Q: What does r2SCAN give for ordered PbS$_{0.8}$Te$_{0.2}$ (P3m1)?
A: The hole mass (harmonic mean over directions) is 0.716 m_e.

Task: estimate the r2SCAN result for MgTiO3 (Cmc21).
Answer: hole mass (harmonic mean over directions) 1.627 m_e

Q: What does LDA give for Cs2AgBiBr6 (Fm-3m)?
A: The hole mass (harmonic mean over directions) is 0.366 m_e.

Task: estimate the HLE17 result for Be2Zn3Se4Te (R3m).
Answer: hole mass (harmonic mean over directions) 0.460 m_e

Task: estimate the LDA result for CdMgTe$_{6}$Zn$_{4}$ (P3m1).
Answer: hole mass (harmonic mean over directions) 0.260 m_e

Q: What does SCAN give for platinum(II) sulfate (I-4) (remark: doubtful)?
A: The hole mass (harmonic mean over directions) is 2.193 m_e.

Q: What does vdW-DF give for CsNaP$_{2}$Zn$_{2}$ (P-3m1)?
A: The hole mass (harmonic mean over directions) is 0.187 m_e.

Task: estimate the r2SCAN result for C$_{6}$HfSn$_{2}$Ti$_{3}$ (P3m1).
Answer: hole mass (harmonic mean over directions) 0.643 m_e

Task: estimate the TPSS result for InN$_{4}$ScY$_{2}$ (C2/m).
Answer: hole mass (harmonic mean over directions) 0.675 m_e

Task: estimate the r2SCAN result for SrZrP2O8 (C2/m) (remark: doubtful).
Answer: hole mass (harmonic mean over directions) 5.390 m_e

Task: estimate the PBEsol result for Ca$_{4}$Se$_{5}$Sn$_{2}$Te (C2/m) (remark: doubtful: it relaxed to a cell whose proportions differ from the given one's by over 8%).
Answer: hole mass (harmonic mean over directions) 0.309 m_e, shear modulus (Hill average) 29.51 GPa, Young's modulus (Hill average) 74.01 GPa, highest zone-centre vibration of the computed cell 240.9 cm⁻¹, energy of mixing from Ca2SnTe3 and Ca2SnSe3 in the P-3m1 structure 23.40 meV/atom and Poisson's ratio (Hill average) 0.254

Task: estimate the r2SCAN result for Cs6OTeS (P3m1) (remark: doubtful).
Answer: hole mass (harmonic mean over directions) 1.729 m_e